DFT results

We ran GLLB-SC on MoSeTe [No. 187] and found that its harmonic mean of the directional hole effective masses is 0.732 m0.

We ran PBEsol on Cd3ZnSe4 [Pm] and found that its harmonic mean of the directional hole effective masses is 0.189 m0, its Hill shear modulus is 17.14 GPa, its isotropic Young's modulus in the Voigt–Reuss–Hill (VRH) scheme is 46.54 GPa, its Poisson's ratio from the Hill-averaged bulk and shear moduli is 0.358 and its longitudinal wave velocity of the polycrystalline aggregate is 3.720 km s⁻¹.

When Ga3PAs2 [No. 9] (+2.25% biaxial (010) strain at constant perpendicular cell length) is calculated with r2SCAN, the harmonic mean of the directional hole effective masses is 0.139 m0, the ΔE vs. the undeformed cell is 12.17 meV atom⁻¹ and the average of the two in-plane principal stresses (tension taken as positive) is 3.905 GPa.

When B6N5P [No. 155] is calculated with rev-vdW-DF2, the harmonic mean of the directional hole effective masses is 0.462 m0.

When β-Si3N4 [P63/m] (-2% uniaxial strain along [1-100]) is calculated with PBEsol+D3(BJ), the harmonic mean of the directional hole effective masses is 0.985 m0, the ΔE vs. the undeformed cell is 4.052 meV atom⁻¹ and the axial stress under uniaxial loading (tensile positive) is -6.019 GPa.

When NaCl-type RbCl is calculated with LDA, the harmonic mean of the directional hole effective masses is 1.380 m0.

When tetragonal Ru2Si3 [No. 116] (+0.75% (001) biaxial strain) is calculated with PBEsol, the harmonic mean of the directional hole effective masses is 0.398 m0, the ΔE vs. the undeformed cell is 1.824 meV atom⁻¹ and the average of the two in-plane principal stresses (tension taken as positive) is 2.947 GPa. As measured, unstrained Ru2Si3 (orthorhombic, Pbcn) has a hole mass of 7.5 m_e (derived from temperature dependence of transport, Hall mobility and Seebeck).

When zinc-blende GeC [F-43m] (-2.25% biaxial strain in the (110) plane, other dimensions held) is calculated with GLLB-SC, the harmonic mean of the directional hole effective masses is 0.369 m0.

We ran PBEsol on a sheet of GeTe and found that its harmonic mean of the directional hole effective masses is 0.073 m0.

We ran revPBE on PbHfSi2O8 [No. 44] (under 5 GPa) and found that its harmonic mean of the directional hole effective masses is 1.705 m0.

We ran PBE on MgTa2O6 [P42/mnm] (+1.6% uniaxial strain along [001], other dimensions held) and found that its harmonic mean of the directional hole effective masses is 1.833 m0.

When CdMgSTe [R3m] is calculated with PBEsol, the harmonic mean of the directional hole effective masses is 0.253 m0.

When Tl2Cs2Br3Cl3 [No. 42] (under uniaxial strain of -1.6% in the [010] direction) is calculated with PBEsol (remark: doubtful: the gap is so narrow that the bands may be inverted), the harmonic mean of the directional hole effective masses is 0.441 m0.

When MoCrMg2O8 [No. 38] is calculated with PBE, the harmonic mean of the directional hole effective masses is 2.500 m0.

We ran PBEsol on Sc2Pb2Te5 [No. 8] and found that its harmonic mean of the directional hole effective masses is 0.253 m0.

When ordered Ga0.5Al0.5P [No. 156] is calculated with rev-vdW-DF2, the harmonic mean of the directional hole effective masses is 0.312 m0.

When Zr2PbBaO6 [No. 25] is calculated with PBEsol (remark: doubtful), the harmonic mean of the directional hole effective masses is 1.717 m0.

We ran LDA on AlSc2InO6 [No. 146] and found that its harmonic mean of the directional hole effective masses is 1.769 m0.

When Ge2SiN4 [Pm] (+1% biaxial strain in the (001) plane) is calculated with PBE+D3(BJ) (remark: doubtful), the harmonic mean of the directional hole effective masses is 1.775 m0.

We ran rev-vdW-DF2 on ordered W0.75Mo0.25Se2 [No. 25] (under uniaxial strain of +1.6% in the [100] direction) and found that its harmonic mean of the directional hole effective masses is 0.897 m0, its ΔE vs. the undeformed cell is 2.635 meV atom⁻¹ and its axial stress under uniaxial loading (tensile positive) is 2.625 GPa.

We ran TPSS on cubic RbCdF3 [Pm-3m] (+0.75% shear strain between [001] and [110]) (remark: doubtful) and found that its harmonic mean of the directional hole effective masses is 1.037 m0.

We ran PBE on ordered Hf0.75Zr0.25O2 [No. 38] (under uniaxial strain of -1.6% in the [010] direction) and found that its harmonic mean of the directional hole effective masses is 1.166 m0.

We ran mBJ on ordered Sn0.5Si0.5O2 [No. 3] and found that its harmonic mean of the directional hole effective masses is 7.518 m0.

When cubic CsGeI3 [No. 221] is calculated with PBE+D3, the harmonic mean of the directional hole effective masses is 0.035 m0.